First-principles data

Task: estimate the B3LYP-D4/C-PCM with no outer waters result for [La(C2H3O2)2(H2O)5]+ in aqueous media (distorted capped square antiprismatic, singlet, ligand bound by 4 carboxyl O; ligand, in any protonation state: acetate).
Answer: shortest La–O(carboxyl) bond length 2.629 Å, greatest interatomic distance between lanthanum and a carboxyl oxygen bonded to it 2.639 Å, length of the shortest La–OH₂ bond 2.641 Å and longest La–water bond distance 2.655 Å